[r2SCAN meta-GGA] TlNiS (P21/c): heat of formation = -0.36 eV/atom
[r2SCAN meta-GGA] orthorhombic Ca3Mn2O7 (Cmc21): heat of formation = -2.74 eV/atom